Calculated properties

crystal  method  remark  thermochemical threshold energy at 0 K [eV]
gas-phase dissociative ionization e⁻ + Rh(EtCp)(CO) → Rh(CO)⁺ + EtCp + 2 e⁻  r²SCAN-D4//ωB97X-D3(BJ)  not checked against measurements; a ground state's spin is unsure  11.01
electron-impact cracking of CH<sub>2</sub>F gas to CH<sub>2</sub>⁺ + F + 2e⁻  r²SCAN-D4//ωB97X-D3(BJ)  not checked against measurements  15.69